Simulation summary

formula  case  theory  ionization energy [eV]
SrSn2Se3  (010) film, about 11 Å thick (on the ordered crystal's own axes), with S for the outermost Se  PBEsol  4.30